Calculated properties

We ran HSE06 on Sr4SnSe5 (I4) and found that its computed minimum direct band gap is 2.53 eV, its computed E$_{gap}$ with SO coupling is 2.45 eV and its computed direct gap E$_g$,dir with spin-orbit coupling included is 2.48 eV.
We ran r2SCAN+rVV10 on rhombohedral Rb$_2$Na$_2$HgAs$_2$ (R$\bar{3}$m, No. 166) and found that its computed minimum direct band gap is 0.90 eV and its computed E$_{gap}$ with SO coupling is 0.81 eV.